{"compound": "CoScCrO4(110) slab", "space_group": "Imma, #74", "system": "slab: large", "method": "the study of adsorption in HSE06 (starting from r2SCAN's structures)", "HSE06 adsorption energy of CO [eV]": -0.61}
{"compound": "RhSbSe(100) slab", "space_group": "P213, #198", "system": "slab: large", "method": "the study of adsorption in HSE06 (starting from r2SCAN+rVV10's structures)", "HSE06 adsorption energy of CO [eV]": -1.65}
{"compound": "AgAlHfSe4(110) slab", "space_group": "P4122, #91", "system": "slab: large", "method": "the study of adsorption in HSE06 (starting from r2SCAN's structures)", "HSE06 adsorption energy of CO [eV]": -0.71}
{"compound": "CdCoS2", "space_group": "Pna21", "system": "(100) surface, slab: large", "method": "the study of adsorption in HSE06 (starting from r2SCAN+rVV10's structures)", "HSE06 adsorption energy of CO [eV]": -0.70}
{"compound": "Sc2S3(100) slab", "space_group": "Fddd, #70", "method": "the study of adsorption in HSE06 (starting from r2SCAN's structures)", "HSE06 adsorption energy of CO [eV]": -0.44}
{"compound": "BiCuO2(001) slab", "space_group": "P21/m, #11", "system": "slab: large", "method": "the study of adsorption in HSE06 (starting from r2SCAN's structures)", "HSE06 adsorption energy of CO [eV]": -0.05}
{"compound": "CuInZr2S6", "space_group": "P-1", "system": "(001) surface, slab: large", "method": "the study of adsorption in HSE06 (starting from r2SCAN's structures)", "HSE06 adsorption energy of CO [eV]": -0.84}
{"compound": "BaMnO2(01-12) slab", "space_group": "P3121, #152", "system": "slab: large", "method": "the study of adsorption in HSE06 (starting from r2SCAN's structures)", "HSE06 adsorption energy of CO [eV]": -0.15}
{"compound": "PdAlGe2Ir2Te3(100) slab", "space_group": "P21/c, #14", "method": "the study of adsorption in HSE06 (starting from r2SCAN+rVV10's structures)", "HSE06 adsorption energy of CO [eV]": -0.52}
{"compound": "LT-Mg2NiH4(11-1) slab", "system": "slab: large", "method": "the study of adsorption in HSE06 (starting from r2SCAN's structures)", "HSE06 adsorption energy of CO [eV]": -0.37}
{"compound": "Cs4NiPtAs4(100) slab", "space_group": "Pnnm, #58", "method": "the study of adsorption in HSE06 (starting from r2SCAN's structures)", "HSE06 adsorption energy of CO [eV]": -0.49}
{"compound": "HfGeSe4", "space_group": "P21/c", "system": "(011) surface, slab: large", "method": "the study of adsorption in HSE06 (starting from r2SCAN+rVV10's structures)", "HSE06 adsorption energy of CO [eV]": -0.60}